Compound & Symmetry & Theory & Electric field gradient V_zz at Ba [×10²¹ V/m²] & Quadrupole asymmetry parameter for barium & Magnitude of e²qQ/h at the Ba site [MHz] & Ba NQR frequency ν_NQR (highest line) [MHz] & Electric field gradient V_zz at Sr [×10²¹ V/m²] & Quadrupole asymmetry parameter for strontium \\
\hline
Ba2Sr2Pt3 & C2/m & r²SCAN & -2.27 & 0.91 & 12.9 & 7.31 & 2.43 & 0.35 \\